Crystal; Symmetry; Theory; Remark; net magnetic moment μ [Bohr magnetons per atom]
quadruple perovskite Fe4Cu3DyO12; Im-3; r2SCAN+U; 4f moments left out; 0.00
hexagonal Al2Co3Gd; P6/mmm; DFT (r2SCAN); -; 0.81